First-principles data

We ran transition-state theory on RPBE//r2SCAN+rVV10 on the ligand transfer F* + CF3COOH → CF3COO* + HF, which hands CF3COO to a top Si atom (originally bonded to 3 O and 1 F) on α-cristobalite SiO2(101) with 4.9 F per nm² (1.63 nm² cell) (remark: r2SCAN+rVV10 missed its lab check on barriers) and found that its log10 of the gas-surface reaction rate per open site in s⁻¹ at 1 Torr and 150 °C, gas phase as the initial state is -17.8, its log10 of the gas-surface reaction rate per open site in s⁻¹ at 1 Torr and 250 °C, gas phase as the initial state is -14.4 and its log10 of the gas-surface reaction rate per open site in s⁻¹ at 1 Torr and 350 °C, gas phase as the initial state is -12.1.